Simulation summary

formula & space group & case & method & remark & result \\
\hline
hydroxylated (001) surface of monoclinic HfO2 with 7.6 bridging OH groups per nm² & - & N atom (in C11H24HfN3; bonded to 2 C and Hf, and to Hf of the surface) of reacted HfCp(NMe2)3 (turned into C11H24HfN3 (with H from the slab, on Hf and O)), adsorption density 0.95 nm⁻² & r²SCAN ΔSCF on r²SCAN+rVV10 geometries & its lab check passed, but had no case like this; other products may be lower & binding energy E_b of the nitrogen 1s level with respect to the vacuum level of the surface without adsorbates (calibrated to one measured line) 403.35 eV \\
α-Ga2O3 & R-3c & W on Ga's site, charge +3, no free-carrier scattering, 1e20 defects/cm³, averaged over directions & r²SCAN + T-matrix and Boltzmann transport & this method missed its lab check on dopants that give free carriers; the defect's scattering is probably a little low & lattice thermal conductivity reduction at room temperature 25 %; increase in thermal resistivity at room temperature 20 m K/kW \\
monoclinic zirconium oxide & P2_1/c & Cl-F pair (ClO–FO), charge -1, spin 1/2, on the O site with 3 Zr at a mean 2.09 Å and the O site with 3 Zr at a mean 2.09 Å, about C1 symmetry, nucleus: Zr with 7 O at 2.06 to 2.26 Å, 3.19 Å from the atom with the most spin & HSE06 & hardly checked against measurements for such a metal; this charge is never the stable one; the orbital term is left out, and may be large; the isotropic part lacks core polarization & Zr-91 spin-dipolar hyperfine constant A_dip (A∥ = A_iso + 2A_dip) -5.84 MHz \\
(101)-oriented alpha-cristobalite SiO2 with 4.9 Q3 Si-OH surface sites per nm² & - & band of the rock of CH3 bonded to N (mixed with the antisymmetric deformation of CH3 bonded to N; the 2nd highest in wavenumber of 4 such; one mode per cell) at the reacting site after the step O-H* + SiMe2(NMe2)2 → O-SiMe(NMe2)2* + CH4, slab model with a cell area of 1.6 nm² & PBEsol & not checked against measurements; the product may have lower forms & infrared intensity I_⊥ (per cell, field perpendicular to the surface plane) 0.4 km/mol \\
Zr diffusion in bulk hcp Ru & - & - & RPBE & the same calculation in r2SCAN missed its lab check & energy of substitutional Zr above the most favourable Zr configuration there 0.00 eV; energy of substitutional Zr paired with an Ru-site vacancy, relative to the lowest-energy Zr state there 2.27 eV \\
amorphous Si3N4 surface bearing 4.3 F nm⁻² and 4.3 NH nm⁻² & - & O atom (bonded to N of the surface) of reacted O3 (split into O (on N) and O2 (on Si)), adsorption density 0.86 nm⁻² & r²SCAN ΔSCF on r²SCAN+rVV10 geometries & its lab check passed, but had no case like this; one small patch, and a learned potential made the glass; the surface is metastable, as it has a lower form; other products may be lower; less sure, as electrons probably drifted into a level that the hole pulls down & binding energy E_b of the oxygen 1s level with respect to the vacuum level of the surface without adsorbates (calibrated to one measured line) 537.65 eV \\
wurtzite ZnO(10-10) bearing 11.9 F per nm² after fluorination & - & Cl atom (bonded to 2 Zn of the surface) of reacted SiH2Cl2 (split into ClFH2Si (with F from the slab, with no bond to the surface) and Cl (on Zn)), adsorption density 0.75 nm⁻² & PBEsol ΔSCF on r²SCAN+rVV10 geometries & its lab check passed, but had no case like this; the surface is metastable, as it has a lower form; other products may be lower & binding energy E_b of the chlorine 2p3/2 level with respect to the vacuum level of the surface without adsorbates (calibrated to one measured line) 205.34 eV \\
θ-aluminium oxide & C2/m & Hf-H pair (Hf_Al–H_i), q = +1, S = 1/2, 6-fold coordinated Al site with a mean O–Al distance of 1.93 Å, approximate Cs symmetry & DD-PBE0 on HSE06 geometries & this charge is never the stable one & total aluminum spin population 0.10 electrons; total hydrogen spin population 0.35 electrons; total hafnium spin population 0.18 electrons; total oxygen spin population 0.37 electrons \\
N vacancy near the interface of SiO2 on Si3N4 (model 2) & - & 1.2 Å from interface 2 in a-Si3N4, coordinated by 3 Si & TASK & one site in one model; the defect moves or rebonds away from this site; the same calculation in HSE06 missed its lab check & U_eff = E(q+1) + E(q−1) − 2E(q) at q = 0 -1.25 eV \\
decomposition of CH3CH2CH2CH* into CH3CH2CH2C* and H* over the Mo/Si-terminated (110) facet of MoSi2 in its tetragonal phase & - & - & rev-vdW-DF2 & - & length of the breaking C-H bond in the transition state 1.58 Å; transition-state imaginary-mode wavenumber with immobile slab atoms, sign dropped 814 cm^-1; Bader charge on the adsorbate in the transition state (net) -1.54 e; zero-point vibrational energy correction to the forward reaction barrier -0.11 eV \\
W(s) formation from WF6(g) and 3 HCOOH(g) with 3 CO2(g) and 6 HF(g) as by-products & - & - & CCSD(T) with measured sublimation enthalpies & - & heat of reaction at 298 K (ΔH) 1.35 eV \\
surface reaction CH3CH2I(ads) → C2H5(ads) + I(ads) on Cp-covered Ir(111) (1.9 Cp nm⁻²) & - & periodic surface cell of 1.61 square nanometres & rev-vdW-DF2 & not checked against measurements; the layer has a lower arrangement that the search missed & ΔE of reaction with adsorbates at infinite separation -1.33 eV \\